First-principles data

MnFePtNi [Pmmm, no. 47], (010) plane strained biaxially by +1.5% / PBEsol (remark: not the ground state) / magnetic moment 1.4 μ_B/atom
Li2VScO4 [P2/m] / PBE / magnetic moment 0.2 μ_B/atom